clean Pt(111) surface, adsorbed product of the step ZnEt2 → ZnEt* + Et*, coverage 0.94 per nm² / r2SCAN on r2SCAN+rVV10 geometries (remark: the program warned about the relaxation's electronic state; the product may have lower forms) / work function with the adsorbate present 5.12 eV
amorphous ZrF4, reaction Zr* + 4 F* + 2 C2H6(g) → Zr vacancy + ZrF2(C2H5)2(g) + 2 HF(g) at a top Zr atom (originally bonded to 6 F), 1.39 nm² cell / RPBE//r2SCAN+rVV10 (remark: r2SCAN+rVV10 missed its lab check on which materials etch; one site of one small amorphous model) / net reaction energy per atom removed 6.43 eV
vacancy-compensated La-doped Pca2₁ ZrO2, La on 6.25% of cation sites and vacancies on 1.56% of O sites, (001) film at +1% biaxial strain, one quasi-random Zr30La2O63 cell, lowest unconstrained path found for polarization reversal in 32 formula units / HSE06 on r2SCAN+rVV10 geometries (remark: not checked against measurements) / ferroelectric switching barrier 8.9 meV per formula unit
(100)-oriented TiN with 1.4 × 10¹⁴ hydrogen atoms/cm² added to its bare surface, recoil ejection of TiH from the surface, kick along the outward normal to the group TiH as a whole, which has 5 Ti-N bonds to the surface and whose Ti lies 1.75 Å below the highest atom, 0.71 nm² cell at 0 K, one trajectory after a recoil of 8.95 eV / r2SCAN molecular dynamics / perpendicular kinetic energy E_⊥ of TiH at 8.8 fs 8.13 eV / perpendicular kinetic energy E_⊥ of TiH at 19.3 fs 6.03 eV / perpendicular kinetic energy E_⊥ of TiH at 29.8 fs 3.96 eV / perpendicular kinetic energy E_⊥ of TiH at 43.3 fs 2.30 eV / perpendicular kinetic energy E_⊥ of TiH at 62.8 fs 1.31 eV / perpendicular kinetic energy E_⊥ of TiH at 88.3 fs 0.82 eV
A-type La2O3, copper atom occupying a lanthanum lattice site (Cu_La), charge -1, spin 1/2, about Cs symmetry, nucleus: La with 7 O at 2.35 to 2.77 Å, 3.31 Å from the atom with the most spin, mean of 2 alike / PBEsol on HSE06 geometries (remark: hardly checked against measurements for such a metal; the isotropic part lacks core polarization) / ¹³⁹La isotropic hyperfine coupling constant -6.45 MHz / anisotropic ¹³⁹La hyperfine coupling constant b (A∥ = a + 2b) 1.17 MHz
α-cristobalite SiO2(101) with 4.9 single silanols per nm², reaction O-H* + GeCl4 + NMe3 → O-GeCl3* + NMe3·HCl (first ligand exchange), 1.63 nm² cell / r2SCAN+rVV10 / vacuum-referenced highest occupied level of the unreacted slab -8.31 eV / vacuum-aligned lowest empty level of the slab before the surface reaction -1.60 eV / highest occupied orbital energy E_HOMO of the reacted slab (vacuum level at zero, any gaseous product desorbed) -8.02 eV / vacuum-aligned lowest empty level of the slab after reaction and purge of any gaseous product -3.04 eV
GaMe3 adsorbed on bare Au(111), coverage 0.86 per nm², intact / vdW-DF2 (remark: the same calculation in r2SCAN+rVV10 missed its lab check; the real surface's reconstruction is left out; at best metastable, as a reacted form is lower in r2SCAN+rVV10) / E_ads (negative for stable adsorption) -0.50 eV
RuAl (space group Pm-3m), Si on Ru's site at the top of the slip by [001] on (110) / r2SCAN meta-GGA (remark: this method probably overstates the magnetism) / silicon Bader net charge at the nearest site to the fault plane -0.63 e / nearest-neighbor distance of Si on the site nearest the fault plane 2.514 Å / Bader charge of Si far from the fault -0.87 e / Si nearest-neighbour distance far from the fault plane 2.696 Å
water-solvated [Ge(C3H2O4)(H2O)] complex, trigonal pyramidal, singlet, ligand bound by 2 carboxyl O; ligand, in any protonation state: malonate / ωB97M-V/SMD//B3LYP-D4 with no outer waters / Ge-O(carboxyl) bond order (Wiberg) 0.62 / Ge–O(H2O) WBI 0.41
gaseous Si(OMe)3(dmp), name: (3-dimethylaminopropyl)trimethoxysilane / binary-encounter-Bethe (BEB) theory on Hartree-Fock orbitals with an ωB97M-V threshold (remark: not checked against measurements) / incident electron energy at maximum ionization cross section 80 eV
Ga-Zn-O in the amorphous phase (Ga:Zn at. ratio 1:5), O atom (neighbours Ga at 1.81 Å (which has 4 O), Zn at 1.96 Å (4 O), Zn at 2.08 Å (5 O)), defect-free, quenched sample 6, rearranged to a lower form, 1 eV broadening, energy scale calibrated to ZnO's measured peak / r2SCAN with a full core hole (remark: such values missed their lab check; a learned potential made the glass) / oxygen K-edge XAS onset (0.25 Mb cross-section threshold) 531.98 eV / center of mass of the O K-edge XAS spectrum between 528 and 548 eV 538.39 eV / position of the 1st of 2 absorption peaks at the O K edge 534.4 eV / energy of the 2nd of 2 peaks in the O K-edge XANES 541.0 eV
wurtzite-structure ZnS with 8.33% of its cation sites occupied by Cd, stress-free, one quasi-random Zn44Cd4S48 cell / r2SCAN+rVV10 (remark: not checked against measurements) / thickness-extensional coupling factor squared, k_t² 0.5 %